| crystal | case | method | remark | E$_{seg}$ (vs. most stable site in bulk RuAl, negative = bound) [eV] |
|---|---|---|---|---|
| interstitial C at the asymmetric 52.2° grain boundary (3 -4 0)/(2 -11 10) (Σ75) in CsCl-type RuAl | site ranked 1 of 125 from the most stable by a learned potential, 0.75 solute atoms per nm² | r2SCAN meta-GGA | not checked against measurements | -1.49 |